Simulation summary

wolframite-type scandium tantalate; PBEsol; mean Sc–neighbor distance (8 nearest neighbors): 2.385 Å